Calculated properties

TaRu3 (P-6m2) by PBEsol with spin–orbit coupling => plasma frequency 6.0 eV, root-mean-square Fermi velocity 0.48 ×10⁶ m/s, logarithmic average phonon frequency ω_log 16 meV, coupling-weighted RMS phonon energy 19 meV, electron-phonon coupling constant λ times mean square phonon energy 240 meV², phonon energy at which the cumulative electron-phonon coupling λ(ω) reaches half its total 18 meV
CsCl-type YTl (Pm-3m) by PBEsol with spin–orbit coupling => plasma frequency 3.7 eV, root-mean-square Fermi velocity 0.41 ×10⁶ m/s, Fermi-level density of states g(EF) summed over spin 0.82 per eV per atom, EPC constant λ 0.31, transport EPC parameter 0.55, median phonon energy weighted by α_tr²F(ω)/ω 7.2 meV
Rh₃La₇ (P6₃mc, #186) by r2SCAN meta-GGA => plasma frequency 1.9 eV, root-mean-square Fermi velocity 0.21 ×10⁶ m/s, logarithmic average phonon frequency ω_log 7.1 meV, coupling-weighted RMS phonon energy 8.4 meV, electron-phonon coupling constant λ times mean square phonon energy 61 meV², phonon energy at which the cumulative electron-phonon coupling λ(ω) reaches half its total 7.2 meV
GaNb₄C₃ (P6₃/mmc, #194) by r2SCAN meta-GGA => plasma frequency 3.5 eV, root-mean-square Fermi velocity 0.46 ×10⁶ m/s, Fermi-level density of states g(EF) summed over spin 0.28 per eV per atom, EPC constant λ 0.41, transport EPC parameter 0.43, median phonon energy weighted by α_tr²F(ω)/ω 25 meV
GaNiTm (Pnma, #62) by r2SCAN meta-GGA => plasma frequency 3.7 eV, root-mean-square Fermi velocity 0.41 ×10⁶ m/s, Fermi-level density of states g(EF) summed over spin 0.53 per eV per atom, EPC constant λ 0.48, transport EPC parameter 0.48, median phonon energy weighted by α_tr²F(ω)/ω 11 meV
Y5SiS4 (I4/m) by r2SCAN meta-GGA => plasma frequency along the a axis 4.7 eV, plasma energy along the c axis 5.4 eV
ZnRh₂Ta (I4/mmm, #139) by PBEsol with spin–orbit coupling => plasma frequency 4.9 eV, root-mean-square Fermi velocity 0.65 ×10⁶ m/s, logarithmic average phonon frequency ω_log 14 meV, coupling-weighted RMS phonon energy 17 meV, electron-phonon coupling constant λ times mean square phonon energy 69 meV², phonon energy at which the cumulative electron-phonon coupling λ(ω) reaches half its total 16 meV
Au₂AgCu (P4/mmm, #123) by PBEsol with spin–orbit coupling => plasma frequency along the a axis 7.8 eV, plasma energy along the c axis 7.5 eV
Ga₂Y₂Te (R-3m, #166) by PBEsol with spin–orbit coupling => plasma frequency 2.7 eV, root-mean-square Fermi velocity 0.56 ×10⁶ m/s, logarithmic average phonon frequency ω_log 16 meV, coupling-weighted RMS phonon energy 18 meV, electron-phonon coupling constant λ times mean square phonon energy 52 meV², phonon energy at which the cumulative electron-phonon coupling λ(ω) reaches half its total 18 meV
Al₅Cu₅Ca₂ (Pmmm, #47) by r2SCAN meta-GGA => plasma frequency 5.2 eV, root-mean-square Fermi velocity 0.67 ×10⁶ m/s, Fermi-level density of states g(EF) summed over spin 0.38 per eV per atom, EPC constant λ 0.33, transport EPC parameter 0.33, median phonon energy weighted by α_tr²F(ω)/ω 21 meV
PtMg₂ (I4/mcm, #140) by PBEsol with spin–orbit coupling => plasma frequency 4.6 eV, root-mean-square Fermi velocity 0.70 ×10⁶ m/s, logarithmic average phonon frequency ω_log 16 meV, coupling-weighted RMS phonon energy 22 meV, electron-phonon coupling constant λ times mean square phonon energy 86 meV², phonon energy at which the cumulative electron-phonon coupling λ(ω) reaches half its total 19 meV
MgSc₃O (Pm-3m, #221) by r2SCAN meta-GGA => plasma frequency 2.8 eV, root-mean-square Fermi velocity 0.33 ×10⁶ m/s, logarithmic average phonon frequency ω_log 27 meV, coupling-weighted RMS phonon energy 30 meV, electron-phonon coupling constant λ times mean square phonon energy 190 meV², phonon energy at which the cumulative electron-phonon coupling λ(ω) reaches half its total 26 meV
Zr₆ON₂ (Pnnm, #58) by r2SCAN meta-GGA => plasma frequency 2.3 eV, root-mean-square Fermi velocity 0.22 ×10⁶ m/s, logarithmic average phonon frequency ω_log 23 meV, coupling-weighted RMS phonon energy 29 meV, electron-phonon coupling constant λ times mean square phonon energy 540 meV², phonon energy at which the cumulative electron-phonon coupling λ(ω) reaches half its total 21 meV
Sr5Al9 (R-3m) by r2SCAN meta-GGA => plasma frequency along the a axis 3.8 eV, plasma energy along the c axis 1.4 eV
C15 Ni₂La by r2SCAN meta-GGA => plasma frequency 3.7 eV, root-mean-square Fermi velocity 0.43 ×10⁶ m/s, logarithmic average phonon frequency ω_log 8.6 meV, coupling-weighted RMS phonon energy 12 meV, electron-phonon coupling constant λ times mean square phonon energy 55 meV², phonon energy at which the cumulative electron-phonon coupling λ(ω) reaches half its total 8.9 meV
CoLaGe₃ (I4mm, #107) by r2SCAN meta-GGA => plasma frequency 3.5 eV, root-mean-square Fermi velocity 0.50 ×10⁶ m/s, Fermi-level density of states g(EF) summed over spin 0.35 per eV per atom, EPC constant λ 0.27, transport EPC parameter 0.28, median phonon energy weighted by α_tr²F(ω)/ω 18 meV